r2SCAN run on amorphous ternary oxide containing gallium and zinc in a mole ratio of 5 to 1, Ga atom (neighbours O at 1.92, 1.95, 2.06 and 2.09 Å; H at 1.54 Å; nearest metal Ga at 3.02 Å; 1.54 Å from the defect) at an O vacancy holding one H (charge -1; as H on metal; the missing O was bonded to 3 Ga; nearest metals Ga at 1.6 Å, Ga at 1.7 Å, Ga at 2.1 Å, Ga at 3.2 Å and Ga at 3.6 Å) (remark: not checked against measurements; a learned potential made the glass; metals trap two of the electrons; without the cell's charged background, about 0.2 eV higher per unit of positive charge; with the core hole its sign may differ) finished: initial-state Ga 1s core-level binding energy shift relative to the Ga average in the defect-free film = -0.23 eV, ΔEB(Ga 1s, initial state) with respect to the same site in the defect-free cell = -0.54 eV
harmonic transition-state theory on rev-vdW-DF2 run on AlI₃* → AlI₂* + I* on the Al-terminated NiAl(100) surface (remark: this method missed its lab check on barriers; it probably has a faster way to split) finished: log10 of the forward rate constant in s⁻¹ at 200 °C = 10.8, log10 of the forward rate constant in s⁻¹ at 300 °C = 11.0, log10 of the forward rate constant in s⁻¹ at 400 °C = 11.1, log10 of the reactive sticking probability at 300 °C = 0.0
HISS run on O_i in amorphous InGaZnO₄ generated with a cooling rate of 270 K/ps, at a site where it rests at charge 0 as a peroxide ion, with O bonded to Ga at 2.05 Å, and O bonded to Zn at 1.98 Å, In at 2.28 Å, In at 2.29 Å (remark: a learned potential made the glass; not checked against measurements, and a related check on crystals missed; a single hole may be bound too weakly; one site in one model; includes a lasting rearrangement of the glass; a lower form of another sort isn't counted) finished: effective U parameter (correlation energy) = -0.50 eV
r2SCAN run on amorphous In₂O₃, In atom (bonded to 5 O; 3.76 Å from the defect) at interstitial H (charge -1; as H on metal; nearest metals In at 1.8 Å, In at 2.0 Å, In at 3.1 Å, In at 3.2 Å and In at 3.2 Å) (remark: not checked against measurements; a learned potential made the glass; usually not the lowest form at this charge; without the cell's charged background, about 0.2 eV higher per unit of positive charge; with the core hole its sign may differ) finished: initial-state In 1s core-level binding energy shift relative to the In average in the defect-free film = -0.17 eV, ΔEB(In 1s, initial state) with respect to the same site in the defect-free cell = 0.01 eV
rev-vdW-DF2 run on AlN(10-10), with one NH2 on each top Al and one H on each top N, band of the wag of NH2 bonded to Al (mixed with the rock of NH2 bonded to Al; the higher in wavenumber of 2 such; 3 modes per cell) at the reacting site after the step N-H* + MoO2Cl2 → N-MoO2Cl* + HCl, 0.9 nm² cell (remark: not checked against measurements; the product may have lower forms) finished: infrared intensity I⊥ (per cell, field perpendicular to the surface plane) = 8.3 km/mol
RPBE//r2SCAN+rVV10 run on (101)-oriented alpha-cristobalite SiO₂ with a silanol number of 4.9 OH/nm2 (all single silanols), reaction O-AlMe(OiPr)* + N2H4 → O-Al(OiPr)(NHNH2)* + CH4 (co-reactant's ligand exchange; following O-H* + AlMe2(OiPr) → O-AlMe(OiPr)* + CH4; the grafted Al is bonded to one O and one OH of the surface), simulation box cross-sectional area: 1.63 nm2 (remark: not checked against measurements; includes a rearrangement of the surface) finished: reactant Ead (negative for exothermic adsorption) = -0.46 eV
LDA on r2SCAN+rVV10 geometries run on freestanding Hf₀.₅Zr₀.₅O₂ membrane with (101) faces and 5 cation layers, derived from the tetragonal P42/nmc polymorph, orientation given in the axes of a 3.6 × 3.6 × 5.2 Å cell, Hf planes alternating with Zr planes, 5 H₂O per surface, in-plane cell area 45 Å² (remark: not checked against measurements; it may have no barrier to the lower form; only metastable) finished: total energy referenced to the bulk monoclinic (P21/c) crystal and isolated H₂O molecules at T = 0 K = -209.4 meV per cation
LDA run on tetragonal (P42/nmc) phase of Hf₀.₅Zr₀.₅O₂ with cation-site Al on 6.25% of cation sites and anion-site Cl on 3.12% of anion sites, unstressed, disorder represented by a single Hf₁₅Zr₁₅Al₂O₆₂Cl₂ quasirandom cell (remark: not checked against measurements) finished: shortest axis of the pseudocubic unit cell = 5.039 Å, second-longest pseudocubic lattice parameter = 5.046 Å, largest pseudocubic lattice parameter = 5.158 Å
LAK on r2SCAN geometries run on amorphous ternary oxide containing indium and zinc in a mole ratio of 1 to 1, Zn atom (bonded to 4 O; 3.23 Å from the defect) at an O vacancy with one H 2.2 Å away (charge -1; as H on metal; the missing O was bonded to 2 In and 1 Zn; the metals nearest to the vacant site are In at 1.6 Å, In at 1.8 Å, Zn at 2.3 Å, In at 3.2 Å and In at 3.3 Å) (remark: such values missed their lab check; a learned potential made the glass; the structure isn't a minimum in HSE06; it may ionize in a larger cell; metals trap two of the electrons, and in HSE06 such forms are almost never as stable as charge +1) finished: ⁶⁷Zn quadrupolar coupling constant C_Q = 30.0 MHz
RPBE on r2SCAN geometries run on substitutional Sb on the Ti site in amorphous TiSi, site average (remark: not checked against measurements; a learned potential made the glass; only 2 sites gave a value; sites were chosen for an easy hop of the host's atom) finished: jump barrier into an adjacent titanium vacancy = 0.43 eV
LAK on r2SCAN geometries run on amorphous ternary oxide containing indium and zinc in a mole ratio of 1 to 5, O atom (bonded to 1 In and 3 Zn; to 1 In and 2 Zn without the defect; 3.02 Å from the defect) at interstitial H (charge -1; as a hydroxyl; nearest metals Zn at 2.5 Å, Zn at 2.6 Å, Zn at 2.6 Å, Zn at 2.7 Å and In at 2.7 Å) (remark: such values missed their lab check; a learned potential made the glass; it may ionize in a larger cell; metals trap two of the electrons, and in HSE06 such forms are almost never as stable as charge +1; includes a lasting rearrangement of the glass) finished: oxygen-17 quadrupolar coupling C_Q = 1.62 MHz
DD-r2SCAN run on cubic diamond (C), carbon self-interstitial, total spin moment of 1 μB in the +1 charge state and 0 μB in the 0 charge state (remark: a lower electronic state was found; the spin is unsure; may be a broken-symmetry spin state; other motions may carry the capture; such barriers missed their lab check, and real ones can be far lower) finished: Marcus activation energy for hole capture by the defect in charge state 0 = 0.86 eV
transition-state theory with Eckart tunneling on ωB97M-V//ωB97X-D3(BJ) run on gas-phase ligand exchange Ta((CH3)3CN)(N(CH3)2)3 + SiH2Cl2 → Ta((CH3)3CN)(N(CH3)2)2Cl + SiH2ClN(CH3)2 (remark: not checked against measurements; overstated, as the saddle lies below the reactants) finished: decadic logarithm of the reaction rate constant in cm³ per molecule per second at 100 °C in the high-pressure limit = -16.3, decadic logarithm of the reaction rate constant in cm³ per molecule per second at 200 °C in the high-pressure limit = -16.4, decadic logarithm of the reaction rate constant in cm³ per molecule per second at 300 °C in the high-pressure limit = -16.4, decadic logarithm of the reaction rate constant in cm³ per molecule per second at 400 °C in the high-pressure limit = -16.4
PBEsol on HSE06 geometries run on monoclinic HfO₂ (P2₁/c, monoclinic), complex formed by niobium substituting for hafnium and an oxygen-site vacancy, charge -2, spin 1/2, on the O site with 4 Hf at a mean 2.20 Å, about C1 symmetry, nucleus: Hf with 7 O at 2.04 to 2.28 Å, 3.45 Å from the atom with the most spin finished: Voronoi spin population of the atom = 0.003 electrons
RPBE//rev-vdW-DF2 run on reaction Si₃H₈* → SiH₃SiH₂SiH₂* + H* on Si-terminated tetragonal WSi₂(112) precovered with 9.6 CO per nm², slab area 1.24 × 10⁻¹⁴ cm² per cell (remark: the layer has a lower arrangement that the search missed; the surface itself rearranges; counts from the reactant's rearranged layer; the top may be too high, as its layer is in a higher form than the reactant's; the search may have missed a lower arrangement of the layer; may include a further rebuilding of the surface; the layer is metastable; only an estimate, as no saddle converged) finished: ETS relative to the gas-phase reactant = 1.92 eV
r2SCAN + T-matrix and Boltzmann transport run on zincblende BP, yttrium substituting for boron, charge state +2, off-center Y, free-carrier scattering neglected, defect concentration 1×10²⁰ cm⁻³ (remark: this method missed its lab check on dopants that give free carriers; rough, as its electronic state depends on the k-points; rough, as an atom is too loosely held to be harmonic; sensitive to a small gap between the defect's levels; its structure depends on the supercell's size) finished: average inverse relaxation time for phonon-defect scattering at 1.5 THz (force-constant change ΔK only) = 6.5 ns⁻¹, average inverse relaxation time for phonon-defect scattering at 2 THz (force-constant change ΔK only) = 73 ns⁻¹, average inverse relaxation time for phonon-defect scattering at 3 THz (force-constant change ΔK only) = 11 ns⁻¹, average inverse relaxation time for phonon-defect scattering at 4 THz (force-constant change ΔK only) = 210 ns⁻¹, average inverse relaxation time for phonon-defect scattering at 6 THz (force-constant change ΔK only) = 130 ns⁻¹, average inverse relaxation time for phonon-defect scattering at 8 THz (force-constant change ΔK only) = 190 ns⁻¹
RPBE//r2SCAN+rVV10 run on clean monoclinic WO₃(001) surface, etch step *W + *OH + HCl(g) → *W-Cl + H2O(g) (HCl turning OH into H2O; once the site has reacted with 1 HCl), periodic surface cell, 1.08 nm² in area (remark: not checked against measurements) finished: binding energy of the reactant on the surface before reaction (negative if bound) = 0.05 eV, ΔE_rxn (separated reactants → separated products) = 1.79 eV, reaction energy from the separated reactants to the adsorbed products, before desorption = 0.19 eV
LC-ωPBE-D3(BJ)/SMD//B3LYP-D4 run on the aqueous cleavage of the Si-N bond of Si(NHSiH3)(NH2)2-NHSiH3 (a cluster model of silicon nitride) by OH⁻ with N(CH3)4⁺, 3 further explicit waters, etchant at 1 mol/L, its parts already together, associative path (remark: this method missed its lab check) finished: Gibbs free energy of the reactant complex relative to the separated reactants at 25 °C = 26.8 kJ/mol, ΔG‡(TS1) vs. separated reactants (Si–O formation, 25 °C) = 51.7 kJ/mol, ΔG(INT1, adduct) at 25 °C relative to separated reactants = 25.3 kJ/mol, free energy of the hydrogen-transfer transition state TS2 with respect to the isolated reactants at 25 °C = 52.5 kJ/mol, Gibbs free energy of the second intermediate (adduct) relative to the separated reactants at 25 °C = 51.1 kJ/mol, relative free energy ΔG of the adduct INT3 at 25 °C with the separated reactants as reference = 45.6 kJ/mol
HISS run on regular Si-Si bond with added 2 H near the interface of Si₄O₅N₂ on Si(001), 1.0 Å deep in Si, measured from interface 1 (remark: one site in one model; one charge is only metastable; its rebonding leaves an atom further out short of a bond; the defect moves or rebonds away from this site; the same calculation in HSE06 missed its lab check) finished: ε(+1/0) − E_VBM, Si = -0.48 eV
LDA run on wurtzite AlN with In on 4.17% of the cation sites and Y on 4.17% of the cation sites, stress-free, one quasi-random Al44In2Y2N48 cell, uniform polarization reversal through the layered hexagonal structure (remark: the same calculation in r2SCAN+rVV10 missed its lab check; real films switch at far lower fields) finished: intrinsic Ec from the steepest slope of the path (forward) = 27.8 MV/cm, homogeneous-switching coercive field from the path's steepest slope, backward = 27.0 MV/cm
r2SCAN run on amorphous In-Ga-Zn oxide (In:Ga:Zn = 2:3:1), In atom (bonded to 6 O; 2.51 Å from the defect) at an O vacancy (charge 0; the missing O was bonded to 3 In; nearest metals In at 1.8 Å, In at 2.0 Å, In at 2.5 Å, Zn at 3.4 Å and Ga at 3.5 Å) (remark: such values missed their lab check, which had only other elements; a learned potential made the glass) finished: QCC C_Q for In-115 = 210 MHz, EFG asymmetry parameter η = 0.26
binary-encounter-Bethe (BEB) theory on Hartree-Fock orbitals with an ωB97M-V threshold run on gaseous SiCl2Br, name: bromodichlorosilyl radical (remark: this method missed its lab check) finished: maximum total EI cross section = 12.6 Å²
HSE06 run on C interstitial near the 4H-SiC(112̄0)/nitrided SiO₂ interface, 5.3 Å deep in a-SiO₂ from interface 2, coordination 1 O + 1 Si (q = +2), 1 O + 2 Si (q = -1) (remark: one site in one model; includes a wider rearrangement of the stack; this method missed its lab check) finished: U_eff (q = +1) = -0.57 eV, U_eff (q = 0) = 3.55 eV
optB88-vdW//rev-vdW-DF2 run on the reaction Mo(C6H6)2(g) + Si2H6(g) → MoSi2(s) + 2 C6H6(g) + 3 H2(g) (remark: this method missed its lab check, putting depositions too far uphill) finished: ZPE-uncorrected reaction energy (electronic energies only) = -3.08 eV, Gibbs free energy change at 200 °C for gaseous reactants and products each at 1 bar = -4.80 eV, Gibbs free energy change at 300 °C for gaseous reactants and products each at 1 bar = -5.13 eV, Gibbs free energy change at 400 °C for gaseous reactants and products each at 1 bar = -5.47 eV
rev-vdW-DF2 on r2SCAN+rVV10 geometries run on a-GeSe₂, reaction Ge-Se + HCl → Ge-Cl + H-Se of one molecule with one Ge-Se bond, representative scissile bond of 2.36 Å, attacked Ge center 4-fold coordinated by Se, departing Se 2-fold by Ge with a bond angle of 102° (remark: barely checked against measurements; a learned potential made the glass; probably about 0.2 eV too low, to judge by coupled cluster on molecules) finished: E(TS) − E(free molecule) − E(empty glass) = 0.93 eV, energy barrier relative to the most stable pre-reaction complex at the bond = 0.53 eV
HSE06 ΔSCF on r2SCAN+rVV10 geometries run on β-Si3N4(0001) with 6.0 OH and 6.0 NH per nm², C atom (bonded to 3 H and C; 2.7 Å above the adsorbate-free surface's top heavy atom) of intact adsorbed GaEt3, coverage 0.67 per nm² (remark: its lab check passed, but had no case like this; the surface is metastable, as it has a lower form) finished: C 1s binding energy (referenced to the vacuum level of the adsorbate-free surface, calibrated to one measured line) = 289.30 eV
PBEsol on HSE06 geometries run on As1 Ga1, palladium substituting for gallium, charge -1, spin 1, about C3v symmetry, nucleus: Ga with 4 As at 2.42 to 2.46 Å, 4.09 Å from the atom with the most spin, mean of 3 alike (remark: the ground state is unsure; sensitive to the k-mesh; rough, as it's sensitive to the k-mesh; the isotropic part lacks core polarization) finished: isotropic hyperfine parameter a(⁶⁹Ga) = -10.4 MHz, Ga-69 dipolar hyperfine constant A_dip (A∥ = A_iso + 2A_dip) = 0.12 MHz
ωB97M-V/SMD//B3LYP-D4 run on hydrolysis of the Si–O bond in the SiO₂ cluster model Si(OSiH₃)(OH)₂-OH by H2O in aqueous solution, associative mechanism in pure water, 3 extra explicit H2O, alternative to the lowest-energy path found (remark: this method missed its lab check) finished: largest free energy barrier at 25 °C measured from the reactants or any preceding minimum = 85.9 kJ/mol
LC-ωPBE-D3(BJ)/SMD//B3LYP-D4 with no outer waters run on [MoO₄]²⁻ + H₃PO₄ ⇌ [MoO₃(HPO₄)]²⁻ + H₂O in water, ligand, in any protonation state: phosphate (remark: not checked against measurements, and ωB97M-V/SMD's mean absolute error on binding constants is 9.3 log units) finished: log Keq at 25 °C = 10.1
harmonic transition-state theory on r2SCAN+rVV10//rev-vdW-DF2 run on reaction Rh(hfac)(CO)2* → Rh(CO)2* + hfac* on Rh(111) precovered with 10.2 Si per nm², 1.57 nm² cell, hfac: hexafluoroacetylacetonate (remark: the same calculation in rev-vdW-DF2 missed its lab check on clean surfaces' barriers; the surface itself rearranges; the slab's lower magnetic state isn't used; may be too fast, as any rise to the separated fragments isn't counted) finished: log10 of the forward rate constant in s⁻¹ at 200 °C = 10.3, log10 of the forward rate constant in s⁻¹ at 300 °C = 10.8, log10 of the forward rate constant in s⁻¹ at 400 °C = 11.2
r2SCAN+rVV10 run on single Sb atom adsorbed on Nb(110) (remark: not checked against measurements) finished: adsorption energy relative to the free atom (negative = bound) = -4.577 eV
r2SCAN molecular dynamics run on GaP (F-43m), recoiling P atom, bonded to 4 Ga, 144-atom cell at 0 K, kicked along [-0.2 -1 -0.57], 29° from pointing at a bonded neighbour, on a line that passes 1.1 Å from the Ga atom 2.1 Å ahead (remark: not checked against measurements; may be off, as a trajectory didn't conserve energy well; a repeat with smaller time steps gave another threshold) finished: displacement threshold energy Ed for creating a Frenkel pair of any atom = 41.0 eV